amorphous SiO2 slab bearing 4.1 OH per square nanometer of surface, band of the Si-O stretch of O bonded to Mo and Si (mixed with the symmetric Mo-O stretch of O bonded to Mo and Si; the higher in wavenumber of 2 such; one mode per cell) at the reacting site before the step O-H* + (O)2MoCl3* → (O)3MoCl2* + HCl (earlier: MoCl5 binds at O-H and loses Cl as HCl, then the grafted group loses Cl as HCl to another O-H), 1.5 nm² supercell by r2SCAN+rVV10 (remark: not checked against measurements; one small patch, and a learned potential made the glass; noisy force constants) => infrared intensity I⊥ (per cell, field perpendicular to the surface plane) 270 km/mol